FeSbTe (P21/c): theory against experiment

Density
- calculated, r2SCAN meta-GGA: 7.91 g/cm³
- calculated, HSE06 hybrid DFT: 8.499 g/cm³
- calculated, DFT (PBEsol): 8.553 g/cm³
- calculated, rev-vdW-DF2: 8.28 g/cm³
- calculated, r²SCAN+rVV10: 8.39 g/cm³
- experiment: 7.97 g/cm³ (arsenopyrite type, 298 K, X-ray density)